## C13H9MnNO5 (Imma)
DFT-HSE06 results
calculated smallest valence-to-conduction band separation at the same k-point: 2.95 eV

## PaCa2LiS5 (Cmc21)
r²SCAN+rVV10 results
calculated smallest valence-to-conduction band separation at the same k-point: 1.90 eV
calculated band gap in the presence of spin-orbit coupling: 1.73 eV